Computed values

Within CCSD(T)//ωB97X-D3(BJ), gaseous VO(OH)2 (name: dihydroxooxovanadium) (remark: not checked against measurements; a large triples correction) is found to have a vertical ionization energy of 8.88 eV and an adiabatic IE of 8.65 eV.
gaseous P2H4 (name: diphosphane) was studied in B2GP-PLYP-D3(BJ)//ωB97X-D3(BJ), where its vertical ionization energy equals 9.66 eV.
gaseous CH3CHFCH3 (name: 2-fluoropropane) was studied in r2SCAN-D4//ωB97X-D3(BJ) (remark: this method's mean absolute error is over its lab check's limit), where its vertical ionization energy equals 11.33 eV.
gaseous ZnHF (name: fluorohydridozinc) was studied in r2SCAN-D4//ωB97X-D3(BJ) (remark: not checked against measurements), where its vertical ionization energy equals 12.50 eV, its adiabatic IE equals 12.19 eV, its adiabatic electron affinity equals 0.16 eV and its E(neutral) − E(anion) at the anion's equilibrium geometry equals 1.18 eV.
Within r2SCAN-D4//ωB97X-D3(BJ), gaseous IrF2 (name: iridium difluoride) (remark: not checked against measurements) is found to have a vertical ionization energy of 10.16 eV, an adiabatic IE of 10.11 eV and an adiabatic electron affinity of 2.80 eV.
gaseous WF3Cl3 (name: trichlorotrifluorotungsten) was studied in ωB97M-V//ωB97X-D3(BJ) (remark: not checked against measurements), where its vertical ionization energy equals 11.82 eV, its adiabatic IE equals 10.78 eV, its vertical electron affinity EA_v equals 3.88 eV, its adiabatic electron affinity equals 4.17 eV and its E(neutral) − E(anion) at the anion's equilibrium geometry equals 4.47 eV.
Within PBE0-D3(BJ)//ωB97X-D3(BJ), gaseous ZrF4(OMe2) (name: (dimethyl ether)tetrafluorozirconium) (remark: not checked against measurements) is found to have a vertical ionization energy of 11.44 eV and an adiabatic IP (cation fragments into a weakly bound complex) of 10.06 eV.
Within B2GP-PLYP-D3(BJ)//ωB97X-D3(BJ), gaseous Nb(O)H3 (name: trihydridooxoniobium) (remark: not checked against measurements) is found to have a vertical ionization energy of 11.48 eV, an adiabatic ionisation potential (AIP) for forming the rearranged cation of 8.25 eV, a vertical electron affinity EA_v of 0.98 eV, an adiabatic electron affinity of 1.43 eV and an E(neutral) − E(anion) at the anion's equilibrium geometry of 1.71 eV.
Within ωB97M-V//ωB97X-D3(BJ), gaseous BHCl2 (name: dichloroborane) is found to have a vertical ionization energy of 11.88 eV and an adiabatic IE of 11.31 eV.
gaseous TaOF (name: fluorooxotantalum) was studied in ωB97M-V//ωB97X-D3(BJ) (remark: not checked against measurements; spin-contaminated), where its vertical ionization energy equals 8.34 eV, its adiabatic IE equals 8.23 eV, its vertical electron affinity EA_v equals 1.45 eV and its adiabatic electron affinity equals 1.67 eV.
gaseous Au(PH3) (name: (phosphine)gold) was studied in ωB97M-V//ωB97X-D3(BJ) (remark: not checked against measurements), where its vertical ionization energy equals 6.52 eV, its adiabatic IE equals 6.43 eV, its vertical electron affinity EA_v equals 0.58 eV and its adiabatic electron affinity equals 1.34 eV.
Within B2GP-PLYP-D3(BJ)//ωB97X-D3(BJ), gaseous SiMe2Br2 (name: dibromodimethylsilane) (remark: not checked against measurements) is found to have a vertical ionization energy of 10.25 eV, an adiabatic IE of 9.70 eV, an adiabatic electron affinity of 0.25 eV and an E(neutral) − E(anion) at the anion's equilibrium geometry of 2.21 eV.
Within ωB97M-V//ωB97X-D3(BJ), gaseous CF3SO3H (name: trifluoromethanesulfonic acid) is found to have a vertical ionization energy of 12.60 eV and an adiabatic IE of 11.45 eV.
Within PBE0-D3(BJ)//ωB97X-D3(BJ), gaseous SnEt2Cl2 (name: dichlorodiethyltin) (remark: not checked against measurements) is found to have a vertical ionization energy of 9.51 eV, an adiabatic IE of 8.91 eV, an adiabatic electron affinity of 1.12 eV and an E(neutral) − E(anion) at the anion's equilibrium geometry of 2.69 eV.
Within ωB97M-V//ωB97X-D3(BJ), gaseous BMe(OH) (name: hydroxo(methyl)boron) (remark: not checked against measurements) is found to have a vertical ionization energy of 7.58 eV, an adiabatic IE of 6.03 eV, an adiabatic electron affinity of 0.19 eV and an E(neutral) − E(anion) at the anion's equilibrium geometry of 0.43 eV.
gaseous C2F5Cl (name: chloropentafluoroethane) was studied in CCSD(T)//ωB97X-D3(BJ), where its vertical ionization energy equals 12.99 eV and its adiabatic IE equals 12.15 eV.
gaseous SiH2FCl (name: chlorofluorosilane) was studied in ωB97M-V//ωB97X-D3(BJ), where its vertical ionization energy equals 11.92 eV and its adiabatic IE equals 11.54 eV.
gaseous SiI(OMe)2 (name: iododimethoxosilicon) was studied in r2SCAN-D4//ωB97X-D3(BJ) (remark: not checked against measurements), where its vertical ionization energy equals 7.80 eV, its adiabatic IE equals 6.67 eV, its vertical electron affinity EA_v equals 1.07 eV, its adiabatic electron affinity equals 2.15 eV and its E(neutral) − E(anion) at the anion's equilibrium geometry equals 2.88 eV.
gaseous SiF3(hfac) (name: trifluoro(hexafluoroacetylacetonato)silane) was studied in ωB97M-V//ωB97X-D3(BJ) (remark: not checked against measurements), where its vertical ionization energy equals 11.11 eV, its adiabatic ionisation potential (AIP) for forming the rearranged cation equals 10.45 eV, its vertical electron affinity EA_v equals 1.57 eV, its adiabatic electron affinity equals 2.80 eV and its E(neutral) − E(anion) at the anion's equilibrium geometry equals 3.41 eV.
Within ωB97M-V//ωB97X-D3(BJ), gaseous BeBr (name: beryllium monobromide) (remark: not checked against measurements) is found to have a vertical ionization energy of 8.45 eV, an adiabatic IE of 8.36 eV, a vertical electron affinity EA_v of 1.20 eV, an adiabatic electron affinity of 1.33 eV and an E(neutral) − E(anion) at the anion's equilibrium geometry of 1.54 eV.
Within B2GP-PLYP-D3(BJ)//ωB97X-D3(BJ), gaseous SnBrI (name: bromoiodotin) (remark: not checked against measurements) is found to have a vertical ionization energy of 9.17 eV, an adiabatic IE of 8.99 eV and an adiabatic electron affinity of 1.76 eV.
Within PBE0-D3(BJ)//ωB97X-D3(BJ), gaseous ZnH(OH) (name: hydrido(hydroxo)zinc) (remark: not checked against measurements) is found to have a vertical ionization energy of 10.88 eV and an adiabatic IE of 10.54 eV.
Within r2SCAN-D4//ωB97X-D3(BJ), gaseous TeF2 (name: tellurium difluoride) (remark: not checked against measurements) is found to have a vertical ionization energy of 9.13 eV, an adiabatic IE of 9.08 eV, a vertical electron affinity EA_v of 0.83 eV and an E(neutral) − E(anion) at the anion's equilibrium geometry of 2.97 eV.
Within B2GP-PLYP-D3(BJ)//ωB97X-D3(BJ), gaseous S(OH)(OEt) (name: ethoxo(hydroxo)sulfur) (remark: not checked against measurements) is found to have a vertical ionization energy of 8.80 eV, an adiabatic IE of 8.19 eV, an AEA (anion rearranges) of 1.26 eV and a vertical detachment energy of the rearranged anion of 2.00 eV.